Calculated properties

A (100)-oriented surface of bismuth iron oxide (Bi₂Fe₄O₉) in No. 55 (outermost layer Bi, subsurface FeO, from the bulk band edges) was studied in r2SCAN+U, where its valence band maximum below the vacuum level equals 4.93 eV.